Ag₈HfZr₃ in Immm; DFT-r2SCAN; heat of formation: 0.0 eV per atom
AlAsIn₃P₃ in Amm2; DFT-r2SCAN; heat of formation: -0.5 eV per atom
Au₃Si in I4/mcm; DFT-HSE06 (remark: doubtful: it includes the strain energy of another functional's geometry); heat of formation: 0.2 eV per atom
Mg₄O₅Zn in Immm; MS2 (remark: doubtful: it includes the strain energy of another functional's geometry); heat of formation: -2.6 eV per atom
CoMoN₂ in P6₃mc; DFT-HSE06; heat of formation: -0.3 eV per atom
AsAu₅Mg in P4/mmm; r2SCAN+D3(BJ); heat of formation: -0.1 eV per atom
BeHg4S4Se in R3m; MS1 (remark: doubtful: it includes the strain energy of another functional's geometry); heat of formation: -0.2 eV per atom
GeHf₄Si₃ in Pm; PET-MAD-S 1.6 (machine-learned potential); heat of formation: -0.8 eV per atom